Mo₂Se₃Te (#156), bismuth dopant on a selenium site (Bi_Se) (site 3 of 3), -1.5% biaxial strain in the (0001) plane, 1/12 doping by rev-vdW-DF2 => calculated electronic gap between occupied and empty levels 0.000 eV
BiSb (P21/m) by PBE+D3 => calculated electronic gap between occupied and empty levels 0.000 eV
LiGaSe2 (Pna21), Sb substituting for Se (site 1 of 2), 1 in 16 by HSE06@PBE => calculated electronic gap between occupied and empty levels 1.284 eV, total spin moment m_s of the cell 1 Bohr magnetons, maximum spin magnetic moment on a single atom 0.275 Bohr magnetons
Sc2InAlN4 (Pmm2), Cd substituting for Al, 1 in 4 by DFT-LDA => calculated electronic gap between occupied and empty levels 0.000 eV
Al₂NP (#160), neutral nitrogen antisite on the phosphorus site (N_P), 28-atom simulation cell by WC => calculated electronic gap between occupied and empty levels 0.000 eV
indium gallium nitride (In₃GaN₄) (#156), carbon dopant on a nitrogen site (C_N) (site 2 of 4), with 25% carbon by GGA-PBE => calculated electronic gap between occupied and empty levels 0.000 eV
GeSi₂N₄ (#9), carbon dopant on a nitrogen site (C_N) (site 2 of 4), with 6.25% carbon by HSE06@PBE => calculated electronic gap between occupied and empty levels 2.242 eV, total spin moment m_s of the cell 1 Bohr magnetons, maximum spin magnetic moment on a single atom 0.227 Bohr magnetons
marcasite-type RuSb2 (Pnnm), neutral Sb-on-Ru antisite, under -2.4% of biaxial strain in the (001) plane, 24-atom cell by GGA-PBEsol => calculated electronic gap between occupied and empty levels 0.000 eV
GaSc3N4 (P4/mmm), Si substituting for N (next to 6 Sc), 25% Si by GGA-PBE => calculated electronic gap between occupied and empty levels 0.000 eV
Mo₂S₂SeTe (#156), neutral selenium-site vacancy (V_Se) (site 2 of 2), 36-atom simulation cell by r2SCAN meta-GGA => calculated electronic gap between occupied and empty levels 0.000 eV
In₂GaSbAs₂ (#156), neutral gallium antisite on the indium site (Ga_In) (site 1 of 4), 48-atom simulation cell by HSE06 hybrid DFT => calculated electronic gap between occupied and empty levels 0.000 eV
Cd₃SSeTe (#156), neutral tellurium antisite on the sulfur site (Te_S), 24-atom simulation cell by PBEsol+D3(BJ) => calculated electronic gap between occupied and empty levels 0.036 eV